HISS run on C_Si near the nitrided SiO₂/4H-SiC(11-20) heterointerface, 2.3 Å into the 4H-SiC from interface 1 (remark: one site in one model; the same calculation in HSE06 missed its lab check) finished: transition level above valence band of 4H-SiC (+1/0) = 0.02 eV